Computed values

With SG4, we obtain for Mo₃W₂Nb₂C₇ (P3m1, trigonal) an electronic DOS in a window of about ±0.4 eV centered on the Fermi energy of 0.374 states/eV per atom.
With SCAN, we obtain for Pt₂Ru₃ (I4/mmm, tetragonal) an electronic DOS in a window of about ±0.4 eV centered on the Fermi energy of 1.007 states/eV per atom.